Br₆C₆ in P2₁/c, No. 14 by BEEF-vdW => mean electron mass 0.66 m_e
BaZnC2O6 in R-3m by DFT-PBEsol => mean electron mass 0.64 m_e
SPF3 in Pnma by rev-vdW-DF2 => mean electron mass 1.10 m_e
LaS₂Tl in R3̄m, No. 166, on the lattice of LaTlSe2 by DFT-PBEsol => mean electron mass 0.92 m_e
NaCl3 in R-3m, +0.5% uniaxial strain along [1-100] by DFT-r2SCAN (remark: doubtful: the cells may differ in a second way, such as a distortion that only some of them made, so their differences needn't come from the stated change) => mean electron mass 0.70 m_e
naphthalene (C₁₀H₈), at 0.5 GPa by TASK => mean electron mass 3.91 m_e
S₃SnSr in Cmcm, No. 63 by DFT-r2SCAN => mean electron mass 0.18 m_e
NaCaIrH6 in P4/nmm, +0.8% biaxial strain in the (001) plane by DFT-HSE06 => mean electron mass 0.53 m_e
AgH₄Li₃Se₄ in P2, No. 3 by DFT-PBEsol => mean electron mass 0.35 m_e
LaNaO₆Zr₂ in C2/c, No. 15 by N12 => mean electron mass 0.83 m_e
Li2AgAsI6 in R-3, at 6 GPa by DFT-r2SCAN (remark: doubtful) => mean electron mass 0.41 m_e
ordered Ba₀.₈Ca₀.₂Te in R3̄m, No. 166 by DFT-r2SCAN => mean electron mass 0.38 m_e